{"compound": "Hf₀.₅Zr₀.₅O₂ (Pbcn, SG 60) with tin at 12.5% of cation sites", "system": "zero stress, one Hf₁₄Zr₁₄Sn₄O₆₄ special quasirandom structure (SQS)", "method": "r2SCAN+rVV10", "Q_Bader(Sn), mean [e]": 2.62, "Q_Bader(Hf), mean [e]": 2.74, "Q_Bader(Zr), mean [e]": 2.71, "Q_Bader(O), mean [e]": -1.35}
{"compound": "monoclinic ZrO₂ (P21/c) alloyed with Sn at 3.12% of the metal sites", "system": "zero stress, one Zr₃₁SnO₆₄ special quasirandom structure (SQS)", "method": "r2SCAN+rVV10", "Q_Bader(Sn), mean [e]": 2.60, "Q_Bader(Zr), mean [e]": 2.68, "Q_Bader(O), mean [e]": -1.34}
{"compound": "amorphous Sn-Zn oxide (Sn:Zn = 2:1)", "method": "r2SCAN", "remark": "a learned potential made the glass; not checked against measurements", "average Bader net atomic charge of Sn [e]": 2.55, "average Bader net atomic charge of Zn [e]": 1.35, "average Bader net atomic charge of O [e]": -1.29}
{"compound": "monoclinic HfO₂ (P21/c) alloyed with Sn at 6.25% of the metal sites", "system": "zero stress, one Hf₃₀Sn₂O₆₄ special quasirandom structure (SQS)", "method": "r2SCAN+rVV10", "Q_Bader(Sn), mean [e]": 2.61, "Q_Bader(Hf), mean [e]": 2.72, "Q_Bader(O), mean [e]": -1.36}
{"compound": "Sn-doped t-HfO₂ (P42/nmc, 6.25% Sn on cation sites)", "system": "εxx = εyy = 0% referred to the polar phase's (111) plane, this phase's own lowest-energy orientation, one SQS realization, Hf₃₀Sn₂O₆₄", "method": "r2SCAN+rVV10", "remark": "the tetragonal cell is distorted, and is tetragonal only on average", "Q_Bader(Sn), mean [e]": 2.59, "Q_Bader(Hf), mean [e]": 2.74, "Q_Bader(O), mean [e]": -1.36}